At the r²SCAN + SOC level, 6R-calcium disilicide [R-3m, no. 166] (remark: not checked against measurements) shows a resistivity–mean free path product for transport along a, constant-λ approximation of 37.6 ×10⁻¹⁶ Ω m², a ρ₀λ product along c (constant mean free path approximation) of 78.0 ×10⁻¹⁶ Ω m² and a directionally averaged resistivity–mean free path product, constant-λ approximation of 45.5 ×10⁻¹⁶ Ω m². At the rev-vdW-DF2//r²SCAN+rVV10 level, the reaction Hf(OtBu)4 → Hf(OtBu)3* + OtBu* (Hf(OtBu)4 = tetrakis(tert-butoxo)hafnium) at a full inhibitor layer of butanal (bound by butanal → C4H7O* + ½ H2; 4.0 per nm²), less one molecule per cell, on bare (110) face of tungsten (1.48 nm² cell) (remark: not checked against measurements) shows an adsorbed-product state energy with respect to the isolated reactants of 0.49 eV. According to ωB97M-V//PBE0-D3(BJ), the gas-phase reaction Te(iBu)2 → Te(iBu) + iBu has a DH_298 (bond dissociation enthalpy) of 216.1 kJ/mol, a G(products) − G(reactants) at 298 K and 1 bar of 158 kJ/mol, a G(products) − G(reactants) at 500 K and 1 bar of 115 kJ/mol and a G(products) − G(reactants) at 700 K and 1 bar of 73 kJ/mol. According to r²SCAN+rVV10, initially bare m-ZrO2(-111) after substitution of 3.0 O/nm² by 2 F per O removed (1.33 nm² cell) has a number of broken back bonds per cell of 0.0. At the rev-vdW-DF2 level, a single oxygen atom substituted into the copper lattice 1.2 Å beneath the (110) face (O relaxes off the site) (remark: metastable, as a structure with a displaced host atom lies lower) shows a Δz of O from the topmost clean-surface atoms (positive outward) of 0.54 Å, a distance of O from the ideal lattice position of 1.70 Å, a minimum O–Cu interatomic distance of 2.00 Å, a QTAIM charge of O of -1.01 e and a maximum atomic displacement d_max in the host of 0.35 Å. At the B2GP-PLYP-D3(BJ)//ωB97X-D3(BJ) level, the gas-phase dissociative ionization e⁻ + SiCl2(OEt) → SiCl2⁺ + OEt + 2 e⁻ (remark: not checked against measurements; a structure keeps a stray imaginary mode) shows a minimum energy thermochemically required for the reaction at 0 K of 12.61 eV. At the r²SCAN+rVV10//rev-vdW-DF2 level, the reaction CH3CCC(CH3)O* → CH3CCCCH3* + O* on Al/Ni-terminated NiAl(110) (remark: not checked against measurements) shows a reaction energy relative to isolated adsorbed species, without coadsorbate interactions of -0.34 eV. According to HSE06, tetragonal Ni4ZrP2 [P42/mnm, no. 136] (r2SCAN structure) has a Sharvin conductance per unit area through the (001) plane of 0.625 ×10¹⁵ S/m², a Sharvin conductance per unit area through the (100) plane of 0.612 ×10¹⁵ S/m², a Sharvin conductance per unit area through the (110) plane of 0.649 ×10¹⁵ S/m², a Sharvin conductance per unit area through the (101) plane of 0.634 ×10¹⁵ S/m² and a Sharvin conductance per unit area through the (111) plane of 0.639 ×10¹⁵ S/m². At the ωB97X-D3(BJ) level, the pre-reaction complex of the gas-phase ligand exchange NbI5 + AlCl3 → NbClI4 + AlCl2I (singlet) shows an Al–I distance (bond formed in the reaction) of 2.66 Å and a Mayer bond order of the Al–I bond formed in the reaction of 0.62. At the RPBE//r²SCAN+rVV10 level, the reaction Br(g) → Br(surface) on Br adsorbed on clean Ag(100), coverage 9.0 nm⁻² (1.33 nm² cell) (remark: r2SCAN+rVV10 missed its lab check; a rebuilt layer, which a real surface needn't reach) shows a mean differential reaction energy over the range from zero to this coverage of -2.03 eV. According to ωB97M(2)//PBE0-D3(BJ), the gas-phase reaction CH3CHCCCH2 → CH3CCCCH + H2 (remark: the same calculation in ωB97M-V missed its lab check on main-group barriers) has an enthalpy of activation at 298 K for a single step of 335.9 kJ/mol. At the transition-state theory on r²SCAN+rVV10 level, the reaction MoCl5 → MoCl4* + Cl* at a full inhibitor layer of bis(dimethylamino)dimethylsilane (bound by SiMe2(NMe2)2 → SiC6H17N2* + ½ H2; 0.7 per nm²) on bare (0001) face of cobalt (1.47 nm² cell, gas at 10 Pa) (remark: not checked against measurements; other bonds change too; with estimated vibrations) shows a log10 of the pre-exponential factor for the reaction from the adsorbed state in s⁻¹ at 400 °C of 13.2 and a log10 of the first-order rate constant for reaction of the adsorbed species, in s⁻¹, at 400 °C of 12.7. At the rev-vdW-DF2 level, the reaction HCl* → Cl* + H* on Al-terminated θ-CuAl2(001) precovered with 9.6 Cl per nm² (1.46 nm² cell) (remark: this method missed its lab check on clean surfaces' barriers; the layer has a lower arrangement that the search missed; the surface itself rearranges; may include a further rebuilding of the surface; the clean surface's value is doubtful) shows a change in transition-state energy from the clean surface, with both energies relative to the gas of 0.43 eV. According to transition-state theory on rev-vdW-DF2//r²SCAN+rVV10 (no better than guessing on published processes), the initial uptake of MoCl5 after the inhibitor (dimethylamino)dimethyl(octyl)silane (100 Pa; a full layer wherever it stays) on uncovered W(110) vs. NH2/NH-terminated amorphous Si3N4 (4.3 and 4.3 per nm² respectively) (precursor at 10 Pa) (remark: this method missed its lab check on sticking probabilities; first steps on ideal surfaces, not a film's selectivity; one patch of a glass that a learned potential made; the slab has a lower form; this approach missed its lab check on selectivity; uptake on Si3N4 may be too high; uptake on W(110) may be too high) has a log10[uptake rate on W(110) / uptake rate on Si3N4] at 250 °C of 0.0 and a log10[uptake rate on W(110) / uptake rate on Si3N4] at 400 °C of 0.5. According to r2SCAN, interstitial H near the Si0.5Ge0.5/Si(001) interface, with the Si0.5Ge0.5 pseudomorphic (1.4 Å into the Si from interface 1, bonded to 2 Si at charge +1, bonded to 1 Si at charge -1, Fermi level at the VBM of Si0.5Ge0.5, against H2 molecules) (remark: one site in one model; not checked against measurements) has a formation energy of the defect with charge q = +1 of 1.53 eV, a formation energy of the defect with charge q = 0 of 1.71 eV and a formation energy of the defect with charge q = -1 of 1.56 eV. According to HSE06, Y,F-codoped polar orthorhombic ZrO2 (Pca2₁) with Y on 6.25% of cation sites and F on 3.12% of anion sites (stress-free, one quasi-random Zr30Y2O62F2 cell, single domain, axis 1 the long one and 3 along the polarization as counted from fluorite) (remark: not checked against measurements) has a stiffness matrix element C44 of 87 GPa, a stiffness matrix element C55 of 78 GPa and a stiffness matrix element C66 of 114 GPa.